With r²SCAN+rVV10, we obtain for the clean W(110) surface after uptake of 3.5 H atoms/nm² (lateral cell area of 0.85 nm²) (remark: from a provisional projection) a mean ICOHP of the intact back bonds to W before the modification (surface W bonded to 1 H of the added atoms) of -2.60 eV and a mean ICOHP of the intact back bonds to W after the modification (surface W bonded to 1 H of the added atoms) of -2.51 eV.